DFT results

TiSi2 in Fddd, Ir migration by the vacancy mechanism, on Ti's site, paired with a vacancy of Ti, axes a < b < c / RPBE on r²SCAN geometries (remark: the same calculation in r2SCAN missed its lab check; an upper bound) / Ea for diffusion at constant cv 3.38 eV
Zr2Si in I4/mcm, interstitial O next to a vacancy of Zr / RPBE + defect scattering theory (remark: not checked against measurements) / direction-averaged residual resistivity per atomic percent in the dilute limit 69.2 μΩ cm per at.%
Ge(100)-(2×1), with one OH and one H on each dimer, and every OH on the same side of the row, Zr atom (in C6H18N3Zr; bonded to 3 N, and to O of the surface) of the adsorbed product of the step O-H* + Zr(NMe2)4 → O-Zr(NMe2)3* + HNMe2, coverage 0.78 per nm² / r²SCAN ΔSCF on r²SCAN+rVV10 geometries (remark: its lab check passed, but had no case like this; its calibration, in a metal, may not carry over; the product may have lower forms; less sure for a transition metal in a compound) / Zr 3d5/2 binding energy (referenced to the vacuum level of the adsorbate-free surface, calibrated to one measured line) 185.08 eV
anatase TiO2/SiO2 (100) superlattice, 2 and 1 cation planes in turn, stress-free, space group P1, the ideal anatase cell's axes / LDA (remark: the same calculation in r2SCAN+rVV10 missed its lab check) / soft phonon frequency for polarization along a 277 cm-1 / frequency of the b-polarised soft phonon 150 cm-1 / soft TO mode frequency for E ∥ c 326 cm-1 / proportion of the ionic dielectric response along a arising from the soft phonon 0.29 / fractional soft-mode contribution to ε_ion along b 0.11 / relative contribution of the soft mode to the lattice dielectric constant along c 0.10
WSi2, step along [1-11] on the (110) surface, C11b structure, unreconstructed, one layer high / r²SCAN+rVV10 on rescaled PBEsol geometries (remark: this method missed its lab check) / isolated-step energy per unit length (extrapolated from terrace widths of 5.9 to 13.7 Å) 88.0 meV/Å
porous OSG (SiCOH) with CH3/Si = 2/3 (Si27C18O45H54 cell), reaction Si-CH3 + CH3OH → Si-OCH3 + CH4 of one molecule with one Si-CH3 bond, molecule in place ahead of cleavage of one typical 1.84 Å bond, between the attacked Si center with 3 O and 1 C ligands and a leaving C connected to 3 H and 1 Si at 111, 111 and 111 degrees to that bond / r²SCAN+rVV10 (remark: the glass is a bond-switching model) / d(Si–C) between the attacked and leaving atoms 1.84 Å / d(Si–O) between the attacked atom and the O from the molecule 5.53 Å / distance of the transferred hydrogen atom from the molecule's oxygen atom 0.97 Å / distance between the leaving-group carbon and the transferring hydrogen 5.12 Å
amorphous In-Ga-Zn oxide (In:Ga:Zn = 3:1:2), Zn atom (bonded to 3 O; to 4 O without the defect; 1.80 Å from the defect) at an O vacancy (charge 0; the missing O was bonded to 1 In and 2 Zn; nearest metals Zn at 1.7 Å, Zn at 1.8 Å, In at 1.8 Å, In at 3.2 Å and Ga at 3.5 Å) / LAK on r²SCAN geometries (remark: such values missed their lab check; a learned potential made the glass) / C_Q(⁶⁷Zn) -10.3 MHz
3C-silicon carbide, N_{C}–V_{Si}, 3C polytype, charge -1, spin 1, about C3v symmetry, nucleus: C with 4 Si at 1.88 to 1.91 Å, 2.97 Å from the atom with the most spin, mean of 6 alike / HSE06 / principal ¹³C hyperfine coupling constant of smallest magnitude 5.06 MHz / middle principal component of the carbon-13 HFC tensor (ordered by magnitude) 5.10 MHz / ¹³C hyperfine principal value Azz (largest in magnitude) 10.1 MHz / core-polarization correction to the ¹³C Fermi-contact hyperfine coupling -1.63 MHz
the gas-phase ligand exchange HfH3I + AlH3 → HfH4 + AlH2I / ωB97X-D3(BJ) / ΔS_rxn at 298 K and 1 bar -1.8 J/(mol K) / zero-point vibrational energy contribution to the heat of reaction 0.0 kJ/mol
β-Ga2O3 in C2/m, In on Ga's site next to a vacancy of Ga, charge -3, on the Ga site with 4 O at 1.84 to 1.87 Å, the Ga site with 4 O at 1.84 to 1.87 Å, the Ga site with 4 O at 1.84 to 1.87 Å and the Ga site with 6 O at 1.94 to 2.08 Å, atom: In with 6 O at 2.08 to 2.24 Å, part of the defect / PBEsol ΔSCF on r²SCAN geometries (remark: such values missed their lab check, which had only other elements) / In 3d core-level shift with respect to In_Ga in the 0 charge state -0.65 eV
Ag_i in amorphous Al2O3, total cell charge 0, mean over cells of the lowest-energy site / HSE06 on r²SCAN geometries (remark: not checked against measurements; a learned potential made the glass; the glass settled further in some cells) / E_sol (ref. free Ag atom) 0.46 eV
amorphous multicomponent oxide with In, Ga and Zn cations in a mole ratio of 2:1:3, Zn atom (bonded to 4 O and 1 H; to 5 O without the defect; 2.17 Å from the defect) at an O vacancy holding one H (charge -1; as H on metal; the missing O was bonded to 1 In and 2 Zn; nearest metals Zn at 1.2 Å, In at 1.8 Å, Zn at 2.0 Å, Zn at 3.2 Å and Zn at 3.3 Å) / r2SCAN (remark: not checked against measurements; a learned potential made the glass; it may ionize in a larger cell; metals trap two of the electrons, and in HSE06 such forms are almost never as stable as charge +1; without the cell's charged background, about 0.2 eV higher per unit of positive charge; with the core hole its sign may differ) / ΔEB(Zn 1s, initial state) with respect to the pristine-film Zn average -0.20 eV / initial-state ΔBE(Zn 1s) vs. the same atom without the defect 0.03 eV
OH-terminated α-cristobalite SiO2(101) bearing 4.9 single Si–OH groups per square nanometer, Ge atom (in C8H24GeO2SbSi2; bonded to 2 O and Sb, and to O of the surface) of the adsorbed product of the step O-Ge(OMe)3* + Sb(SiMe3)3 → O-Ge(OMe)2(Sb(SiMe3)2)* + SiMe3(OMe) (earlier: Ge(OMe)4 binds at O-H and loses OMe as MeOH), areal coverage of 0.61 per square nanometer / PBEsol ΔSCF on r²SCAN+rVV10 geometries (remark: not checked against measurements; a 3p hole stands in for the 3d one; the product may have lower forms; less sure, as electrons probably drifted into a level that the hole pulls down) / core-level Ge 3d5/2 binding-energy shift (relative to Ge bonded to 4 O in gaseous Ge(OMe)4) -0.42 eV
interstitial H near the interface of Si3N4 on the polar faces of GaN, 2.3 Å into the GaN from interface 1, the Ga face, (0001), of GaN against Si3N4, bonded to 1 N at charge +1, bonded to 2 Ga at charge -1 / HSE06 (remark: one site in one model; this method missed its lab check; includes rebonding) / offset ΔQ of the potential energy minima in the configuration coordinate diagram, +1/-1 8.5 amu^½ Å
(CH3)3CNH2* dissociation to CH3C(CH2)(CH3)NH2* + H* on CH3/Ru(0001) with 5.9 CH3 species/nm², 1.02 nm² of surface per periodic cell / harmonic transition-state theory on r²SCAN+rVV10//rev-vdW-DF2 (remark: the same calculation in rev-vdW-DF2 missed its lab check on clean surfaces' barriers; any barrier to entering the layer is left out; may be too fast, as any rise to the separated fragments isn't counted) / log10 γ (reaction probability per gas-phase collision with the surface, no blocking by the layer, 300 °C) -3.8
Tm-doped tetragonal (P42/nmc) Hf0.5Zr0.5O2 with Tm on 6.25% of cation sites and compensating vacancies on 1.56% of O sites, zero external stress, random alloy modelled by one Hf15Zr15Tm2O63 SQS / r²SCAN+rVV10 / effective coordination of Tm atoms 7.7 / d_mean(Tm), bond length 2.299 Å / effective coordination of Hf atoms 6.6 / d_mean(Hf), bond length 2.138 Å / effective coordination of Zr atoms 6.9 / d_mean(Zr), bond length 2.162 Å